Simulation summary

formula & space group & case & theory & remark & result \\
\hline
trigonal CoPtNi$_{2}$Si$_{5}$(11-20) slab & P3m1 & 5.6 Å film & DFT-r2SCAN & - & ⟨d$_{NN}$⟩ 2.245 angstrom; film thickness t from the outermost nuclear positions 4.008 angstrom; minimum distance between any two atoms 2.094 angstrom \\
La4Sc & - & (110) film, about 8 Å thick ({100} on the underlying cubic axes), with Y for the outermost La & DFT-PBEsol & - & ⟨d$_{NN}$⟩ 3.284 angstrom; geometric thickness (center to center of the outermost atoms) 4.641 angstrom; nearest-neighbour distance from a substitution site to the rest of the slab 3.230 angstrom \\
monoclinic V$_{3}$S$_{4}$(010) slab & C2/m & 6.4 Å film & DFT-r2SCAN & not the ground state & ⟨d$_{NN}$⟩ 2.306 angstrom; film thickness t from the outermost nuclear positions 6.483 angstrom; minimum distance between any two atoms 2.242 angstrom \\
tetragonal V$_{8}$Sn(101) slab & I4/mmm & 5.8 Å film & DFT-r2SCAN & - & ⟨d$_{NN}$⟩ 2.410 angstrom; film thickness t from the outermost nuclear positions 4.283 angstrom; minimum distance between any two atoms 2.290 angstrom \\
orthorhombic Pt$_{2}$GeBi(010) slab & Pbcm & 10.9 Å film & DFT-PBEsol & - & ⟨d$_{NN}$⟩ 2.588 angstrom; film thickness t from the outermost nuclear positions 9.808 angstrom; minimum distance between any two atoms 2.476 angstrom \\
Ir$_{2}$CoZn & - & (100) film, about 9 Å thick, with Ni for the outermost Co & DFT-PBEsol & - & ⟨d$_{NN}$⟩ 2.560 angstrom; geometric thickness (center to center of the outermost atoms) 7.622 angstrom; nearest-neighbour distance from a substitution site to the rest of the slab 2.530 angstrom \\
orthorhombic ordered Mg$_{0.5}$Zn$_{0.5}$S(110) slab & Pmn2$_{1}$ & 10.1 Å film & DFT-HSE06 & - & ⟨d$_{NN}$⟩ 2.319 angstrom; film thickness t from the outermost nuclear positions 8.320 angstrom; minimum distance between any two atoms 2.211 angstrom \\
orthorhombic RbBeCl$_{3}$(010) slab & Cmc2$_{1}$ & 13.7 Å film & DFT-HSE06 & - & ⟨d$_{NN}$⟩ 2.278 angstrom; film thickness t from the outermost nuclear positions 11.12 angstrom; minimum distance between any two atoms 1.964 angstrom \\